Compound  Space group  Case  Theory  Remark  Formation energy [eV per atom]
FeCo7  Cmm2  -  DFT (PBE)  -  0.0
Co2CuNi  Cmmm  -  MACE-MPA-0 (machine-learned potential)  -  0.1
In8PAs7  I-42m  -  DFT-LDA  doubtful: it includes the strain energy of another functional's geometry  -0.2
GaIn5N6  P3m1  -  DFT (PBE)  doubtful: it includes the strain energy of another functional's geometry  0.0
Mg2ScNbO6  P4/mmm  -  r2SCAN+rVV10  doubtful: it includes the strain energy of another functional's geometry  -2.6
Pb2BiNbO6  P4/mmm  -  WC  -  -1.6
Sc2InGaO6  P1  P1 atomic arrangement with 50% mixed pairs  DFT (PBE)  -  -2.5
Pb2ZrSnO6  P4/mmm  -  DFT (PBE)  -  -1.9